Computed values

wurtzite AlP (P63mc), -1.5% biaxial strain in the (0001) plane
functional: DFT-LDA
remark: doubtful
electron effective mass: 0.33 m_e

Zr5Ga2C3 (R-3m)
functional: r2SCAN meta-GGA
elastic constant C33: 248.8 GPa
elastic constant C44: 98.62 GPa
Poisson's ratio (Hill average): 0.209
longitudinal speed of sound in a polycrystal: 6.660 km/s
transverse speed of sound in a polycrystal: 4.040 km/s
elastic Debye temperature: 524.7 K